cubic AuGaLiSc (space group F-43m); RPA@r2SCAN; formation enthalpy -0.6 eV per atom
Ta2W3C5 (space group Amm2); AM05 (remark: doubtful: it includes the strain energy of another functional's geometry); formation enthalpy -0.2 eV per atom
Ga3N2As (space group P63mc); PET-OMAD-S (machine-learned potential); formation enthalpy -0.2 eV per atom
monoclinic SeSr$_{9}$Te$_{2}$ (space group C2/m); MACE-MPA-0 (machine-learned potential); formation enthalpy -0.8 eV per atom
rhombohedral Ni$_{2}$SiSr (space group R-3m); SCAN+rVV10; formation enthalpy -0.5 eV per atom
tetragonal Al$_{7}$Lu$_{2}$Mg (space group P-4m2); HSE (remark: doubtful: it includes the strain energy of another functional's geometry); formation enthalpy -0.2 eV per atom
orthorhombic ordered TaMo$_{0.5}$W$_{0.5}$N$_{2}$ (space group Amm2); RPA@r2SCAN; formation enthalpy -0.7 eV per atom
monoclinic Ag$_{4}$STe$_{3}$Ti (space group Cm); GGA-PBEsol; formation enthalpy -0.3 eV per atom
rhombohedral MgS$_{3}$Zn$_{2}$ (space group R3m); r²SCAN; formation enthalpy -1.2 eV per atom
tetragonal PPdRu (space group P4/nmm); GGA-PBEsol; formation enthalpy -0.5 eV per atom
CuInAl3GaSe8 (space group R3m); r2SCAN+D3(BJ) (remark: doubtful: it includes the strain energy of another functional's geometry); formation enthalpy -0.8 eV per atom
AuCN (space group P6mm); r2SCAN+D3(BJ); formation enthalpy 0.3 eV per atom